We ran r2SCAN+U on Rb2CaNiF6 (Fm-3m) and found that its maximum spin moment within an atomic sphere is 1.76 μ_B.